{"formula": "KPrS₂(10-14) [R-3m]/ScTaO₄(110) [P2/c] heterojunction", "xc": "r2SCAN+rVV10 with HSE06 band edges", "remark": "4f levels left out", "valence offset (film less substrate) [eV]": 2.31, "conduction offset (film less substrate) [eV]": -0.41}